Calculated properties

HSE06 predicts that a lead-for-silicon substitution (Pb_Si) in α-silicon nitride (Wyckoff position 6c, coordinated by 4 N at an average distance of 1.74 Å) (remark: a further charge may be stable) has a most positive stable charge of 0.00 e and a lowest stable charge state of -2 e.
HSE06 gives Ir on C's site in 4H-SiC in P63mc (on the 2a site with 4 Si neighbours at a mean 1.89 Å) a most positive stable charge of 1 e and a lowest stable charge state of -1 e.